Computed values

crystal & case & functional & remark & result \\
\hline
bare TiO$_2$ anatase (101) surface & N atom (in C4H12HfN2; bonded to 2 C and Hf) of the adsorbed product of the step Hf(NMe2)3* → Hf(NMe2)2* + NMe2* (earlier: Hf(NMe2)4 dissociates at its bond to NMe2), coverage = 0.86/nm2 & PBEsol ΔSCF on r2SCAN+rVV10 geometries & its lab check passed, but had no case like this; the product may have lower forms & N 1s binding energy (referenced to the vacuum level of the adsorbate-free surface, calibrated to one measured line) 403.14 eV \\
diamond (C) & substitutional Pt atom, M$_{tot}$ = 0 μ_B at q = 0, M$_{tot}$ = 1 μ_B at q = -1, metastable state at q = -1 & HISS & the spin is unsure; this method missed its lab check & charge-state transition level (0/-1) referenced to the VBM 4.37 eV; charge-state transition level (0/-1) under the CBM 1.65 eV \\